Computed values

Fm-3m Ar(100) on I4/mmm RbAgO(110) by r2SCAN+rVV10 with HSE06 band edges → valence offset (film less substrate) -6.94 eV, conduction offset (film less substrate) 0.592 eV
BeO(11-20) [P6<sub>3</sub>mc]/MgB<sub>4</sub>(101) [Pnma] heterostructure, lattice match 2 by r2SCAN+rVV10 with HSE06 band edges → valence offset (film less substrate) -5.61 eV, conduction offset (film less substrate) 3.31 eV
MgSiN<sub>2</sub>(100) [Pna2<sub>1</sub>]/AlGaN<sub>2</sub>(010) [Pmc2<sub>1</sub>] [wurtzite (10-10)] heterostructure by r2SCAN+rVV10 with HSE06 band edges → valence offset (film less substrate) -0.271 eV, conduction offset (film less substrate) 0.928 eV
GaP(110) [F-43m]/BiAlO<sub>3</sub>(11-20) [R3c] heterostructure by r2SCAN+rVV10 with HSE06 band edges → valence offset (film less substrate) 2.21 eV, conduction offset (film less substrate) 0.745 eV
AlGaN<sub>2</sub>(100) [Pmc2<sub>1</sub>] [wurtzite (11-20)]/BiOF(001) [P4/nmm] heterostructure by r2SCAN+rVV10 with HSE06 band edges → valence offset (film less substrate) 1.68 eV, conduction offset (film less substrate) 1.87 eV
P-3m1 La2O3(0001) on Fm-3m ThO2(111) by r2SCAN+rVV10 with HSE06 band edges → valence offset (film less substrate) -0.163 eV, conduction offset (film less substrate) -0.920 eV
KBr(100) [Fm-3m]/CaO<sub>2</sub>(001) [I4/mmm] heterostructure, lattice match 2 by r2SCAN+rVV10 with HSE06 band edges → valence offset (film less substrate) -0.105 eV, conduction offset (film less substrate) 0.301 eV
SiO<sub>2</sub>(01-11) [P3<sub>2</sub>21]/CdS(110) [F-43m] heterostructure by r2SCAN+rVV10 with HSE06 band edges → valence offset (film less substrate) -2.22 eV, conduction offset (film less substrate) 3.53 eV
ZnAl<sub>2</sub>O<sub>4</sub>(110) [Fd-3m]/AlGaAs<sub>2</sub>(112) [P-4m2] [zincblende (110)] heterostructure by r2SCAN+rVV10 with HSE06 band edges → valence offset (film less substrate) -3.48 eV, conduction offset (film less substrate) 0.813 eV
Fm-3m NaI(110) on Cm B4C(010) by r2SCAN+rVV10 with HSE06 band edges → valence offset (film less substrate) -0.630 eV, conduction offset (film less substrate) 0.0549 eV
Ia-3 In2O3(100) on P3221 SiO2(01-11) by r2SCAN+rVV10 with HSE06 band edges → valence offset (film less substrate) 2.57 eV, conduction offset (film less substrate) -2.69 eV
RbSmSe<sub>2</sub>(10-14) [R-3m]/RbNdSe<sub>2</sub>(10-14) [R-3m] heterostructure by r2SCAN+rVV10 with HSE06 band edges (remark: 4f levels left out) → valence offset (film less substrate) 0.196 eV, conduction offset (film less substrate) 0.199 eV
TiO<sub>2</sub>(101) [I4<sub>1</sub>/amd]/LaAlO<sub>3</sub>(110) [Pm-3m] heterostructure by r2SCAN+rVV10 with HSE06 band edges → valence offset (film less substrate) -0.221 eV, conduction offset (film less substrate) -1.50 eV
BaSnF6(01-12) on top of AlF3(01-12) by r2SCAN+rVV10 with HSE06 band edges → valence offset (film less substrate) 0.823 eV, conduction offset (film less substrate) -2.17 eV
CdBr<sub>2</sub>(0001) [P6<sub>3</sub>mc] [4H polytype]/CdCl<sub>2</sub>(0001) [R-3m] heterostructure by r2SCAN+rVV10 with HSE06 band edges → valence offset (film less substrate) 1.04 eV, conduction offset (film less substrate) 0.0618 eV
KBr(110) [Fm-3m]/Sc<sub>2</sub>S<sub>3</sub>(001) [Fddd] heterostructure by r2SCAN+rVV10 with HSE06 band edges → valence offset (film less substrate) -2.02 eV, conduction offset (film less substrate) 1.57 eV